Nb4N3 (I4/mmm), Ge migration by the vacancy mechanism, on Nb's site, paired with a vacancy of Nb; r²SCAN; Bader charge of Ge in the lowest-energy configuration: -0.41 e; magnetic moment of the germanium atom in the minimum-energy configuration: 0 μB; ground-state relaxation volume: 2.9 Å3; d_min(Ge-Nb) in the lowest-energy configuration: 2.42 angstrom; d_min(Ge-N) in the lowest-energy configuration: 3.12 angstrom
ZrSi₂ (Cmcm), interstitial Ge (Geᵢ) diffusion, axes c < a < b; r²SCAN; Bader charge of Ge in the lowest-energy configuration: -0.63 e; magnetic moment of the germanium atom in the minimum-energy configuration: 0 μB; ground-state relaxation volume: 17.6 Å3; d_min(Ge-Si) in the lowest-energy configuration: 2.51 angstrom; d_min(Ge-Zr) in the lowest-energy configuration: 2.81 angstrom